Computed values

compound  space group  system  theory  remark  result  expt.
Cd2SSe (11-20)  No. 156  film 8.4 angstroms in thickness  PET-MAD-S 1.6 (machine-learned potential)  -  specific surface energy 0.35 J m⁻²  -
ZrTi2N3  No. 164  neutral interstitial B atom (B_i), 24-atom supercell  rSCAN  -  D(E) averaged from about 0.4 eV below to about 0.4 eV above EF 0.360 states/eV per atom  -
In2AlGaP4 (010)  No. 8  film 4.0 angstroms in thickness  r2SCAN  -  IP 5.83 eV  -
LaAu  Cmcm  Y substituting for La, under -0.5% of biaxial strain in the (001) plane, 12.5% Y  PBEsol  -  a 3.912 Å; lattice parameter b 11.31 Å; unit-cell edge length c 4.728 Å; ⟨dNN⟩ (dopant site, 7-fold coordination) 3.074 Å; per-atom volume change ΔV/V0 -1.325 %  -
KCl  Immm  S substituting for Cl, under -1% of biaxial strain in the (110) plane, 1 in 16  PBEsol  -  a 4.371 Å; lattice parameter b 4.481 Å; unit-cell edge length c 6.181 Å; ⟨dNN⟩ (dopant site, 6-fold coordination) 3.160 Å; per-atom volume change ΔV/V0 0.695 %  -
ScAlN2  No. 187  neutral Sc vacancy defect (VSc), 48-atom supercell  LDA  -  average nearest-neighbor outward relaxation at the defect site 0.048 Å; maximum atomic displacement in the host lattice 0.283 Å  -
CdZnCl4  No. 12  two-dimensional crystal, thickness of 2 layers  HSE06@PBE  -  calculated lowest direct bandgap 5.213 eV  -
ZnSiN2 (zinc silicon nitride)  No. 156  (11-20) face, film 9.1 angstroms in thickness  r2SCAN  -  IP 5.19 eV  -
YNiAl (10-10)  No. 189  film 12.1 angstroms in thickness  r2SCAN  doubtful: it includes the strain energy of another functional's geometry  specific surface energy 1.59 J m⁻²  -
InGaSSe  -  sheet  vdW-DF-C09  doubtful  conduction band minimum below the vacuum level 3.93 eV  -
CuAu-ordered GaAlAs2  -  P substituting for As (PAs), 1/16 substitution  PBEsol  -  a 4.002 Å; unit-cell edge length c 5.655 Å; ⟨dNN⟩ (dopant site, 4-fold coordination) 2.384 Å; per-atom volume change ΔV/V0 -0.729 %  -
K2RhF6 (potassium hexafluororhodate(IV))  No. 164  (10-10) face, film 9.9 angstroms in thickness  PBEsol  -  mean nearest-neighbour distance 2.100 Å; height difference between the highest and lowest nuclei in the film 8.120 Å; shortest interatomic distance 1.899 Å  -
Ge2SiN4  No. 122  neutral Si antisite on the Ge site (SiGe), 28-atom supercell  r2SCAN  -  average nearest-neighbor outward relaxation at the defect site -0.092 Å; maximum atomic displacement in the host lattice 0.095 Å  -
Sn2Si3C2Ge3 (11-20)  No. 160  film 7.4 angstroms in thickness  optB86b-vdW  -  electron work function 4.55 eV  -
SnTiS4  No. 164  vanadium substituting for Ti, 1/4 substitution  HSEsol  -  maximum local spin moment 1.491 μB  -
MgGeN2 (magnesium germanium nitride)  No. 156  (11-20) face, film 9.6 angstroms in thickness  SevenNet-l3i5+D3(BJ) (machine-learned potential)  -  specific surface energy 1.41 J m⁻²  -
Sr3Ca3Au2ZnHg  Amm2  -  PET-OMAD-S (machine-learned potential)  -  cell volume per atom 29.9 Å^3/atom  -
InSc2N3 (10-10)  No. 164  film 8.4 angstroms in thickness  PBE  -  specific surface energy 2.61 J m⁻²  -
AlCu  No. 187  -  LDA  doubtful: it includes the strain energy of another functional's geometry  formation energy -0.14 eV atom⁻¹  AlCu (C2/m): formation enthalpy -9.8 kcal/mol (298 K)
tetragonal strontium hafnate (100)  -  film 5.8 angstroms in thickness  PBE  -  specific surface energy 1.03 J m⁻²  -
ZrV2N3 (10-10)  No. 164  film 7.8 angstroms in thickness  PBEsol  -  electron work function 4.39 eV  -
RuRh2Co2 (110)  No. 139  film 3.7 angstroms in thickness  PBEsol  -  magnetic moment per atom 0.91 μ_B/atom  -
ZrVAs2Cl2  Pm  sheet, 2 layers  LDA  doubtful  electron work function 5.19 eV  -
Zn4TeSe2S  No. 111  -  PBEsol+D3(BJ)  -  conduction-band effective mass 0.12 m0  -